r2SCAN-D4//ωB97X-D3(BJ) gives the gas-phase ion-pair formation e⁻ + TiCpBr2 → TiBr2⁺ + Cp⁻ + e⁻ (remark: not checked against measurements) a thermodynamic energy threshold E_thr at 0 K of 10.14 eV.

harmonic transition-state theory on optB88-vdW//rev-vdW-DF2 predicts that the reaction Ru(CH2CHCHCH2)(PhEt)* → Ru(CH2CHCHCH2)* + PhEt* on Ru(10-11) (PhEt: ethylbenzene) (remark: the same calculation in rev-vdW-DF2 missed its lab check on barriers; the barrier may be too low, as DFT didn't follow the whole path; the barrier may be far too high, as the path may not begin at the reactant's lowest pose) has a log10 kf(200 °C) in s⁻¹ of 7.6, a log10 kf(300 °C) in s⁻¹ of 8.5, a log10 kf(400 °C) in s⁻¹ of 9.1, a log10 of the reverse rate coefficient in s⁻¹ per surface site at 300 °C, for unit coverages of the reacting species of 5.4 and a log10 of the reactive sticking coefficient at 300 °C of 0.0.

r2SCAN+rVV10//rev-vdW-DF2 gives layer of F adatoms on the (110) surface of W (1.14 nm² cell) a mean reaction energy per adsorbate for forming the adlayer from F2(g), at 0.9 nm⁻² of -4.14 eV, a mean reaction energy per adsorbate for forming the adlayer from F2(g), at 2.6 nm⁻² of -4.22 eV, a mean reaction energy per adsorbate for forming the adlayer from F2(g), at 5.3 nm⁻² of -4.23 eV, a mean reaction energy per adsorbate for forming the adlayer from F2(g), at 7.9 nm⁻² of -4.23 eV, a mean reaction energy per adsorbate for forming the adlayer from F2(g), at 10.5 nm⁻² of -4.21 eV and a mean reaction energy per adsorbate for forming the adlayer from F2(g), at 14.1 nm⁻² of -4.14 eV.

PBE0-D3(BJ)/SMD//B3LYP-D4 predicts that Si-Ge bond oxidation in SiGe (modeled as a Si(GeH3)3-GeH3 cluster) by peracetic acid (PAA) in aqueous solution (3 further explicit waters, etchant at 1 mol/L, one-step oxidation) (remark: this method missed its lab check; ωB97M-V's barriers for Ge and SiGe are far above those from measured etch rates) has a largest free energy barrier at 25 °C measured from the reactants or any preceding minimum of 118.4 kJ/mol and a log10 of the per-bond transition state theory rate in s⁻¹ at 25 °C in 1 M etchant of -7.9.

ωB97M-V//r2SCAN+rVV10 gives the etch step (*O)2Si(OH)2 + HF(g) + HF(g) → (*O)SiF(OH)2 + *OH + HF(g) (HF breaking the Si-O back bond, with a second HF as the proton's relay) on hydroxylated (0001) surface of α-quartz SiO2 with 9.7 geminal silanol groups nm⁻² (1.44 nm² cell) (remark: r2SCAN+rVV10 missed its lab check on barriers; a higher saddle may lie on the way; a lower path may exist; the saddle covers only a later part of the step) a barrier height measured from the adsorbed state of 1.62 eV and a transition-state energy relative to the separated reactants of 0.70 eV.

DFT (r2SCAN) predicts that an O atom (bonded to 1 In, 1 Ga and 1 Zn; 2.79 Å from the defect) at an O vacancy holding one H (charge -1; as H on metal; the missing O was bonded to 1 In and 2 Ga; nearest metals Ga at 1.6 Å, In at 2.3 Å, Ga at 2.6 Å, Zn at 3.5 Å and Ga at 3.5 Å) in InGaZnO4 in a low-density amorphous state at 5.53 g/cm³ (remark: such values missed their lab check; a learned potential made the glass; metals trap two of the electrons, and in HSE06 such forms are almost never as stable as charge +1; includes a lasting rearrangement of the glass) has a ¹⁷O quadrupole coupling constant (C_Q) of 4.69 MHz and a η (EFG) of 0.41.

hybrid DFT (HSE06) predicts that vacant O site in amorphous Ga–Zn oxide (Ga:Zn = 1:5) (150-atom sample no. 2) (remark: a learned potential made the glass; not checked against measurements) has a percolation barrier for migration, referenced to the deepest site, charge +2 of 1.71 eV.

DFT (r2SCAN) predicts that the germanium interstitial in diamond cubic silicon (in its lowest form at each charge) has a charge-state +2 relaxation volume, Fermi level pinned to the valence band edge of 16.2 Å³, a relaxation volume (charge state +2, electron reservoir at the CBM) of 10.5 Å³, a ∂E^f/∂ε_biax, (001) plane, tensile ε > 0, q = +2, EF = VBM of -124 meV/% and a formation energy change per unit tensile strain under [110] uniaxial stress, q = +2, EF at the valence band maximum of -58 meV/%.

r2SCAN+rVV10 gives SF6 on clean Rh(111) (coverage 1.01 per nm², intact) (remark: this method missed its lab check; at best metastable, as a reacted form is lower in r2SCAN+rVV10) an adsorption energy (negative if bound) of -0.32 eV.

B2GP-PLYP-D3(BJ)//ωB97X-D3(BJ) gives loss of a neutral Ga atom on electron ionization of gaseous Ga(OH2) to leave H2O⁺ and 2 free electrons (remark: not checked against measurements) a thermodynamic energy threshold E_thr at 0 K of 12.67 eV.

ωB97M-V//ωB97X-D3(BJ) gives the fragmentation of gaseous Sn(SiCl3)Cl3⁺ to Sn(SiCl3)Cl2⁺ and a neutral Cl atom (remark: not checked against measurements) a D(0 K) of 1.51 eV.

PBEsol (partly with r2SCAN force constants) + T-matrix and Boltzmann transport gives the oxygen interstitial in wurtzite aluminum nitride in P63mc (neutral, 1e20 defects/cm³, averaged over directions) (remark: the same calculation in r2SCAN missed its lab check) a thermal conductivity (lattice part, 200 K) of 263 W/(m K), a thermal conductivity (lattice part, 400 K) of 130 W/(m K) and a thermal conductivity (lattice part, 600 K) of 88.2 W/(m K).

ωB97M-V/SMD//B3LYP-D4 with no outer waters predicts that the aqueous conversion of [TiO(NH3)(H2O)4]²⁺ (octahedral, singlet) to [Ti(NH3)(OH)2(H2O)3]²⁺ (octahedral, singlet) (balanced by liquid water) (remark: not checked against measurements) has a standard Gibbs energy change (ΔG°, 25 °C) of 11.0 kJ/mol.

PBEsol ΔSCF on r2SCAN+rVV10 geometries predicts that a Ta atom (bonded to 4 N) of gaseous (tert-butylimido)tris(diethylamido)tantalum (Ta(NtBu)(NEt2)3) (isolated molecule) (remark: its lab check passed, but lacked some of these elements; its calibration, in a metal, may not carry over; less sure for a transition metal in a compound) has a Ta 4f7/2 CEBE (vs. vacuum, calibrated to one measured line) of 28.45 eV.

PBE0-D3(BJ) on r2SCAN+rVV10 geometries gives the reaction Si-N + H2O → Si-OH + H-N of one molecule with one Si-N bond in hydrogenated amorphous SiCN with 39 atomic percent hydrogen (simulated as Si36N22C28H54) (at one 1.75 Å bond picked for a low transition state, with the attacked Si bonded to 1 H and 3 N, and the leaving N to 3 Si at angles of 113° and 122° to the bond) (remark: the same calculation in r2SCAN+rVV10 missed its lab check on reaction energies; the glass is a bond-switching model) a net reaction energy E_rxn (reference: molecule in vacuum and empty glass matrix, negative values favorable) of -0.25 eV.

LAK on r2SCAN geometries gives a Ga atom (bonded to 5 O at 1.83 to 2.15 Å) (the lower in coupling of 2 such) in glassy Ga2O3 (defect-free, quenched sample 2) (remark: such values missed their lab check; a learned potential made the glass) a ⁷¹Ga C_Q of -21.5 MHz.

RPBE//rev-vdW-DF2 gives the reaction HCN* → CN* + H* on Si-terminated CoSi2(111) an activation barrier relative to the adsorbed reactant of 1.23 eV and a transition-state energy referenced to the vapor-phase reactant of 0.52 eV.

scalar-relativistic CCSD(T) predicts that an isolated system of one neutral argon atom and one neutral lanthanum atom (lowest electronic state found, relative to the separate atoms) (remark: not checked against measurements; less sure, as one determinant describes the pair poorly) has a two-body interaction energy at 2.2 Å separation of 2.907 eV.

ωB97M-V//r2SCAN+rVV10 gives the reaction O-H* + HfCpCl3 → O-Hf(C5H5)Cl2* + HCl (HfCpCl3 = trichloro(cyclopentadienyl)hafnium) at a full inhibitor layer of bis(dimethylamino)dimethylsilane (bound by SiMe2(NMe2)2 + H* → SiC4H12N* + C2H7N; 1.7 per nm²), less one molecule per cell, on amorphous HfO2 with 6.7 OH/nm² (1.19 nm² cell) (remark: not checked against measurements; one patch of a glass that a learned potential made; the separated products may be too high) an overall energy change of reaction from isolated reactants to isolated products of -0.75 eV.

DFT (r2SCAN) gives a Zn atom (bonded to 4 O at 1.86 to 2.08 Å) in a-InGaZnO (In:Ga:Zn = 2:3:1) (defect-free, quenched sample 2) (remark: such values missed their lab check; a learned potential made the glass) a C_Q (e²qQ/h) of ⁶⁷Zn of -28.8 MHz and a η (EFG) of 0.66.

binary-encounter-Bethe (BEB) theory on Hartree-Fock orbitals with an ωB97M-V threshold predicts that gaseous HfCl3(OH) (name: trichloro(hydroxo)hafnium) (remark: not checked against measurements; Hartree-Fock's electronic state may differ from DFT's) has a total electron-impact ionization cross section at 100 eV of 13.7 Å², a total electron-impact ionization cross section at 200 eV of 10.9 Å², a total electron-impact ionization cross section at 500 eV of 6.42 Å² and a total electron-impact ionization cross section at 1000 eV of 3.89 Å².

rev-vdW-DF2 predicts that cyclo[CH2CH2CH2CH2CH] adsorbed on Al/Co-terminated CoAl(110) has a net QTAIM charge on the adsorbate of -0.49 e, a ΔΦ_ads at an area of 0.91 nm² per adsorbate of -1.08 eV and an upper end of the adsorbate's harmonic vibrational spectrum of 2996 cm⁻¹.

optB88-vdW//rev-vdW-DF2 predicts that SiI2CH2CHCH2 on the mixed nickel/silicon-terminated NiSi (111) surface (remark: the same calculation in rev-vdW-DF2 missed its lab check) has a formation energy referenced to gas-phase CH4, SiH4, HI and H2 of -1.22 eV.

r2SCAN+rVV10 gives the short-circuited Mo(110)/Pca2_1-Hf0.5Zr0.5O2(001)/Mo(110) heterostructure (8 cation planes thick, ordered alloy, bcc Mo strained to fit the film, abrupt single-domain model, polarization counted from cubic fluorite, with 1/2 O removed for each outermost cation at its top interface, polarized toward the top interface) (remark: not checked against measurements) an out-of-plane polarization change ΔPz from cubic fluorite to the film-center structure at zero field of 49.8 μC/cm2, a D at the film center of 48.2 μC/cm2, an out-of-plane strain at the film center relative to bulk with the same in-plane lattice parameters of 0.1 % and a bulk ⟨Δz⟩ (mean out-of-plane polar cation–anion offset) of 0.29 Å.